Calculated properties

Task: estimate the r2SCAN result for Hf5In3 (Cmmm).
Answer: atomic volume 21.6 A^3/atom

Task: estimate the HSE06 result for AlCoNiCu (Pmmm).
Answer: electronic DOS in a window of about ±0.2 eV centered on the Fermi energy 0.328 states/eV per atom, near-E_F spin polarization 0.11 % and maximum site-projected spin moment 1.870 μ_B

Q: What does r2SCAN give for the gold aluminum sulfide AuAlS2 (P42/m)?
A: The Θ_D (elastic) is 145.8 K.

Q: What does r2SCAN give for the tantalum niobium carbide Ta2NbC3 (Cmmm)?
A: The D_calc is 12.15 g/cm³, the ⟨d_NN⟩ is 2.227 Å, the length of lattice vector a is 4.466 Å, the b-axis length is 13.45 Å and the lattice parameter c is 4.466 Å.

Q: What does PBEsol give for the lithium scandium arsenide Li3ScAs2 (P-3m1) (remark: without LO-TO splitting)?
A: The top zone-centre optical mode is 480 1/cm.

Q: What does PBEsol give for CsS3F (R3m)?
A: The E_form is -0.66 eV/atom.

Task: estimate the MACE-MPA-0 (machine-learned potential) result for RbCd4Bi3 (P4/mmm).
Answer: E_form -0.12 eV/atom

Q: What does PBEsol give for intermetallic MgCoCuZn (Pmmm)?
A: The E_form is 0.02 eV/atom.

Task: estimate the r2SCAN+SOC result for intermetallic Nb5Pb (Cmmm) (biaxial ε_∥ = -0.5%, (010) plane).
Answer: electronic DOS in a window of about ±0.2 eV centered on the Fermi energy 0.775 states/eV per atom

Task: estimate the r2SCAN result for CdAlSbSe (R3m).
Answer: compression modulus 53 GPa

Q: What does HSE06 give for ScCuV2O7 (C2)?
A: The atomic volume is 13.0 A^3/atom.

Q: What does PET-OMAD-S+D3(BJ) (machine-learned potential) give for Al3B4P5As2 (Imm2)?
A: The minimum optical phonon frequency ω_min at the Γ point (imaginary modes negative) is 68.89 1/cm.

Q: What does SevenNet-l3i5 (machine-learned potential) give for Hf5MoCo4 (P4/mmm)?
A: The E_form is -0.37 eV/atom.

Task: estimate the PET-MAD-S 1.6+D3(BJ) (machine-learned potential) result for CCl3F3Si (C2/m) (at 1.5 gigapascals) (remark: without LO-TO splitting).
Answer: top zone-centre optical mode 1145 1/cm

Task: estimate the SCAN result for HfZrCN (P4mm).
Answer: reflectance at 589 nm 43.42 %, real part of the complex refractive index at 589 nm 1.482, extinction coefficient at 589 nm 2.078, real part of the complex refractive index at 193 nm 2.267 and extinction coefficient at 193 nm 1.808

Q: What does PBEsol give for intermetallic Fe4ZnGa3 (R-3m) (uniaxial strain ∥ [1-100]: -2.4%) (remark: doubtful)?
A: The strain energy is 4.379 meV per atom.

Q: What does EAM (force field) give for intermetallic Au3Cu2 (R-3m)?
A: The atomic volume is 15.1 A^3/atom.

Q: What does PBEsol+U give for cadmium hexafluorozirconate (R-3)?
A: The calculated electronic band gap is 6.02 eV.

Q: What does HSE06 give for the calcium lanthanum iron silicide CaLaFe4Si4 (P4/mmm)?
A: The minimum optical phonon frequency ω_min at the Γ point (imaginary modes negative) is 105.3 1/cm.

Q: What does r2SCAN+rVV10 give for the platinum oxide Pt5O8 (F-43m) (remark: doubtful: the gap is so narrow that the bands may be inverted)?
A: The conduction-band effective mass is 1.02 m_0.

Q: What does r2SCAN+rVV10 give for C4H6N6O3 (C2/c)?
A: The E_form is -0.11 eV/atom.

Q: What does rigid-ion Morse (force field) give for the barium magnesium oxide BaMgO2 (P4/nmm)?
A: The elastic tensor component C11 is 119.3 GPa, the elastic tensor component C12 is 133.8 GPa, the elastic tensor component C13 is 30.08 GPa, the elastic tensor component C33 is 163.3 GPa and the elastic tensor component C44 is 25.26 GPa.

Task: estimate the r2SCAN result for the titanium niobium gallium carbide TiNbGaC (P-6m2).
Answer: E_form -0.79 eV/atom

Q: What does PBEsol give for the yttrium manganese aluminum silicide Y3MnAl3Si2 (P-62m)?
A: The E_form is -0.64 eV/atom.